DFT results

r2SCAN with spin–orbit coupling + Boltzmann transport with a constant mean free path run on safflorite (As2Co) in Pnnm, crystal structure from r2SCAN, cell edges c, a, b in order of increasing length (remark: the same calculation in r2SCAN missed its lab check; a component's sign depends on the scattering that is assumed; so anisotropic that a polycrystal's value can lie far from the mean) finished: initial slope dρ_H/dB of the ordinary Hall resistivity for B ∥ a at 295 K (negative if electron-like) = 0.252 ×10⁻¹⁰ m³/C, ordinary R_H (B ∥ b, B → 0, 295 K) = 0.034 ×10⁻¹⁰ m³/C, ordinary part of the weak-field Hall coefficient at 295 K for H//c (R_H < 0 if electron-like) = -1.50 ×10⁻¹⁰ m³/C, orientationally averaged weak-field ordinary Hall coefficient at 295 K = -0.404 ×10⁻¹⁰ m³/C
r2SCAN meta-GGA run on amorphous In-Ga oxide (In:Ga = 3:1), In atom (bonded to 5 O and 1 H; to 6 O without the defect; 2.07 Å from the defect) at an O vacancy holding two H (charge 0; as two H on metals; the missing O was bonded to 2 In and 2 Ga; nearest metals Ga at 2.1 Å, In at 2.1 Å, Ga at 2.2 Å, In at 2.5 Å and Ga at 3.3 Å) (remark: such values missed their lab check, which had only other elements; a learned potential made the glass; the sign means little, as η is near 1) finished: ¹¹⁵In nuclear quadrupole coupling constant (C_Q) = -213 MHz, quadrupole asymmetry parameter η = 0.97
RPBE on r2SCAN geometries run on Al2Cu in I4/mcm, vacancy-mediated migration of W, occupying the Al lattice site, associated with a missing Al atom (remark: not checked against measurements) finished: vacancy–solute binding energy, positive for attraction = 0.23 eV
PBE0-D3(BJ)/SMD//B3LYP-D4 with no outer waters and a literature proton hydration energy run on aqueous acid–base equilibrium [MoO2(OH)2(H2O)] ⇌ [MoO3(OH)]⁻ + H⁺ + H2O (remark: the same calculation in ωB97M-V/SMD missed its lab check; the method's mean absolute error on like measurements is 4.1 log units) finished: pKa value at 25 °C = -1.0
CCSD(T)//ωB97X-D3(BJ) run on the gas-phase dissociative ionization e⁻ + RhF(CO)3 → Rh(CO)3 + F⁺ + 2 e⁻ (remark: not checked against measurements) finished: thermodynamic threshold energy at 0 K = 21.69 eV
rev-vdW-DF2 run on Fe adsorbed on free-standing single-layer 2H-WS2 (remark: not checked against measurements) finished: binding energy of the free neutral atom to the sheet (positive if bound) = 1.96 eV
PBE0-D3(BJ) run on gas-phase reaction Hf(OMe)3(OiPr) → Hf(OH)(OMe)3 + propene finished: modulus of the imaginary harmonic frequency of the transition structure = 1821 cm^-1, r‡(C···H), breaking = 1.314 angstrom, r‡(O···C), breaking = 2.013 angstrom, O···H separation in the TS structure for the nascent bond = 1.342 angstrom
PBEsol (partly with r2SCAN force constants) + T-matrix and Boltzmann transport run on rock salt MgO, B substitutional on Mg, 1×10²⁰ cm⁻³ neutral defects, each with 1 unpaired electron and boron relaxed off-center (remark: the same calculation in r2SCAN missed its lab check; leaves out scattering by the defect's spin or reorientation) finished: lattice thermal conductivity at 300 K with defect scattering from the mass difference only = 51.7 W m⁻¹ K⁻¹, phonon thermal conductivity at 300 K with defect-induced force-constant changes but no mass difference = 38.9 W m⁻¹ K⁻¹
optB88-vdW//rev-vdW-DF2 run on the reaction RuO(OH)* + H* → RuO* + H2O* on Ru(10-15) (remark: the same calculation in rev-vdW-DF2 missed its lab check) finished: E_act vs. separately adsorbed reactants = 1.50 eV
HSE06 hybrid DFT run on low quartz (O2Si), complex of a Ga substitutional on Si and interstitial H, charge -1, spin 1/2, about C1 symmetry, nucleus: Ga with 3 O at 1.82 to 1.93 Å, part of the defect and with the most spin (remark: this charge is never the stable one; the isotropic part lacks core polarization) finished: ⁶⁹Ga principal hyperfine coupling constant (smallest in magnitude) = 4342 MHz, ⁶⁹Ga principal hyperfine coupling constant (second largest in magnitude) = 4343 MHz, ⁶⁹Ga A-tensor eigenvalue of largest magnitude = 4620 MHz
r2SCAN on HSE06 geometries run on wurtzite GaN in P63mc, Cr on Ga's site, charge +1, spin 1, about C3v symmetry, nucleus: N with 1 Cr at 1.88 Å and 3 Ga at 1.99 Å, 1.88 Å from the atom with the most spin, mean of 4 alike (remark: in a test radical the isotropic part was over 25% off the all-electron value) finished: isotropic ¹⁴N hfcc = -3.20 MHz, nitrogen-14 anisotropic hyperfine parameter (A∥ − a)/2 = -0.87 MHz
CCSD(T)//ωB97X-D3(BJ) run on gas-phase dissociative electron attachment e⁻ + Bi(OMe)3 → Bi(OMe)2 + OCH3⁻ (remark: not checked against measurements) finished: thermodynamic threshold energy at 0 K = 1.32 eV
DFT (PBEsol) run on zinc blende AsGa in F-43m, diffusion of interstitial O, path: the lowest for long-range travel, charge 0 (remark: the same calculation in r2SCAN missed its lab check) finished: lowest principal component of the activation elastic dipole tensor, transition state minus the orientation average of the ground state (positive if the crystal expands) = -2.4 eV, intermediate principal component of the activation elastic dipole, saddle point minus orientation-averaged ground state (positive if it expands the crystal) = 1.2 eV, maximum eigenvalue of the elastic dipole difference P_saddle − ⟨P_gs⟩, with ⟨ ⟩ the average over orientations (positive = expansive) = 2.0 eV
PBE0-D3(BJ)//ωB97X-D3(BJ) run on gas-phase EI fragmentation MoF2(OH) + e⁻ → [MoF(OH)]⁺ + F + 2e⁻ (remark: not checked against measurements) finished: thermodynamic threshold energy at 0 K = 13.29 eV
transition-state theory on optB88-vdW//r2SCAN+rVV10 (no better than guessing on published processes) run on pristine Cu(111) against a methylated amorphous SiO2 model of SiOCH bearing 2.8 Si-CH3 and 1.4 OH groups per nm², initial uptake of tetraisopropoxohafnium with no inhibitor, at 10 Pa precursor (remark: r2SCAN+rVV10 missed its lab check on sticking probabilities; first steps on ideal surfaces, not a film's selectivity; one patch of a glass that a learned potential made; the slab may have a lower form; this approach missed its lab check on selectivity; uptake on Cu(111) may be too high) finished: decadic logarithm of the uptake rate ratio r(Cu(111))/r(SiOCH) at 150 °C = 0.0
HSE06 (partly with r2SCAN force constants) + T-matrix and Boltzmann transport run on wurtzite ZnO in P63mc, Ga on Zn's site, charge +1, no free-carrier scattering, 1e20 defects/cm³, averaged over directions (remark: the same calculation in r2SCAN missed its lab check on dopants that give free carriers; the defect's scattering is probably a little low) finished: reduction in lattice thermal conductivity at 300 K = 7.6 %, increase in thermal resistivity at 300 K = 1.5 m K/kW